First-principles data

crystal & symmetry & system & method & remark & result \\
\hline
Ti$_{3}$SiC$_{2}$ & P6$_{3}$/mmc & vacancy-mediated migration of scandium, substitutional on the Si site, paired with V_Si & RPBE on r²SCAN geometries & the same calculation in r2SCAN missed its lab check; diffusion in real samples may be far faster & activation energy of diffusion with equilibrium vacancies (against bulk Si) 2.91 eV \\
RuSi & Pm$\bar{3}$m & vacancy-mediated migration of gallium, substitutional on the Si site, paired with a Si vacancy, chemical potentials limited by the elemental phases or spontaneous vacancy formation, competing compounds neglected & RPBE on r²SCAN geometries & the same calculation in r2SCAN missed its lab check; may not be converged with the cell's size; diffusion in real samples may be far faster & activation energy of diffusion with equilibrium vacancies (Ru-rich) 1.75 eV; activation energy of diffusion with equilibrium vacancies (Si-rich) 2.22 eV \\